DFT results

Task: estimate the DFT (r2SCAN) result for monoclinic Zr₂RhGe (P2₁/m).
Answer: mean distance from the Rh site to its 9 nearest neighbours 2.780 Å